6H-CdI2 in P3m1 / r2SCAN and r2SCAN+rVV10 (remark: signs depend on the cell's orientation) / r51 Pockels coefficient 0.37 pm/V / r33 Pockels coefficient 0.30 pm/V / r13 Pockels coefficient 0.26 pm/V / r22 Pockels coefficient 0.06 pm/V
4H-ZnS / r2SCAN (remark: signs depend on the cell's orientation) / r33 Pockels coefficient -2.03 pm/V / r13 Pockels coefficient 0.96 pm/V / r51 Pockels coefficient 0.96 pm/V
MgGa2O4 in R3m / r2SCAN (remark: signs depend on the cell's orientation) / r33 Pockels coefficient -0.80 pm/V / r22 Pockels coefficient -0.70 pm/V / r51 Pockels coefficient 0.43 pm/V / r13 Pockels coefficient 0.19 pm/V
orthorhombic magnesium tantalum nitride Mg2TaN3 in Cmc2_1 / r2SCAN (remark: signs depend on the cell's orientation) / r33 Pockels coefficient -1.15 pm/V / r42 Pockels coefficient 0.95 pm/V / r23 Pockels coefficient 0.79 pm/V / r51 Pockels coefficient 0.34 pm/V / r13 Pockels coefficient 0.26 pm/V
orthorhombic cesium thallium bromide CsTlBr4 in P2_12_12_1 / r2SCAN and r2SCAN+rVV10 (remark: signs depend on the cell's orientation) / r52 Pockels coefficient 5.07 pm/V / r63 Pockels coefficient 2.97 pm/V / r41 Pockels coefficient 2.65 pm/V
rhombohedral Mg2AlSbO6 in R3 / r2SCAN (remark: signs depend on the cell's orientation) / r13 Pockels coefficient -1.20 pm/V / r33 Pockels coefficient 0.37 pm/V / r22 Pockels coefficient -0.30 pm/V / r11 Pockels coefficient -0.26 pm/V / r41 Pockels coefficient 0.09 pm/V / r51 Pockels coefficient 0.04 pm/V
tetragonal ordered Cd0.5Zn0.5Te in P-4m2 / r2SCAN and r2SCAN+rVV10 (remark: signs depend on the cell's orientation) / r51 Pockels coefficient 4.66 pm/V / r13 Pockels coefficient 4.38 pm/V
P2TeSe6 in R3 / r2SCAN and r2SCAN+rVV10 (remark: signs depend on the cell's orientation) / r33 Pockels coefficient -6.09 pm/V / r22 Pockels coefficient 3.25 pm/V / r41 Pockels coefficient 1.96 pm/V / r51 Pockels coefficient -0.89 pm/V / r13 Pockels coefficient -0.45 pm/V / r11 Pockels coefficient -0.23 pm/V
cubic scandium rhodium telluride ScRhTe in F-43m / r2SCAN (remark: signs depend on the cell's orientation) / r41 Pockels coefficient 5.49 pm/V
CuCdAlTe3 in Cm / r2SCAN and r2SCAN+rVV10 (remark: signs depend on the cell's orientation) / r62 Pockels coefficient 2.09 pm/V / r23 Pockels coefficient -1.78 pm/V / r51 Pockels coefficient 0.53 pm/V / r13 Pockels coefficient 0.26 pm/V
CuMgInTe3 in Cm / r2SCAN and r2SCAN+rVV10 (remark: signs depend on the cell's orientation) / r53 Pockels coefficient 3.81 pm/V / r33 Pockels coefficient 1.45 pm/V / r13 Pockels coefficient -0.83 pm/V / r51 Pockels coefficient -0.58 pm/V
hexagonal yttrium silver gold oxide Y2AgAuO4 in P-6m2 / r2SCAN (remark: signs depend on the cell's orientation) / r22 Pockels coefficient -0.19 pm/V